[HSE06 on r2SCAN geometries] a-InGaO (In:Ga = 1:2), In atom (bonded to 5 O; 3.42 Å from the defect) at an O vacancy holding one H (charge -1; as H on metal; the missing O was bonded to 2 In and 1 Ga; nearest metals In at 1.6 Å, Ga at 1.8 Å, In at 2.5 Å, Ga at 3.1 Å and Ga at 3.3 Å) (remark: such values missed their lab check, which had only other elements; a learned potential made the glass; metals trap two of the electrons, and in HSE06 such forms are almost never as stable as charge +1): quadrupole coupling C_Q of ¹¹⁵In = -236 MHz
[CCSD(T) with measured sublimation enthalpies] reaction Cu(P(CH3)3)Cp(g) + 1/2 O2(g) + NH3(g) → Cu(s) + CpH(g) + P(CH3)3(g) + 1/2 N2(g) + H2O(g): reaction enthalpy at 298 K = -1.77 eV